* hydroxylated monoclinic ZrO2(-111), with 4.5 bridging OH per nm², carrying the product of O-H* + MoOF4 → O-MoOF3* + HF, reaction MoOF3* + H2 → MoHOF2* + HF, 1.33 nm² cell: r2SCAN+rVV10 (remark: the saddle may be that of another motion) H-F distance at the transition state (a bond that the reaction forms) 0.96 Å, Mo-H distance at the transition state (a bond that the reaction forms) 1.77 Å, H-H distance at the transition state (a bond that the reaction breaks) 1.32 Å, Zr-F distance at the transition state (a bond that the reaction breaks) 3.66 Å, Mo-F distance at the transition state (a bond that the reaction breaks) 3.81 Å, lower bound on the transition state's imaginary frequency 34 cm-1